r2SCAN+rVV10 gives dicobalt hexacarbonyl tert-butylacetylene adsorbed on bare β-Si3N4(0001) (adsorbed as the whole molecule, 0.67 per square nanometre) (remark: partly dissociated, with a bond stretched by over 18%; the surface is metastable, as it has a lower form; at best metastable, as a reacted form is lower in r2SCAN+rVV10; a bond of the surface opens) a largest Δd(C-O) on adsorption of 0.193 angstrom and a largest change in Co-Co bond length on adsorption of 0.156 angstrom.